Computed values

Q: What does r2SCAN+D3(BJ) give for CdPbO2 [Pmm2] (at 8 GPa) (remark: doubtful)?
A: The hole mass (harmonic mean over directions) is 1.690 m_e.

Task: estimate the SCAN result for BaCu₂TiS₄ [I222].
Answer: mean electron mass 1.00 m_e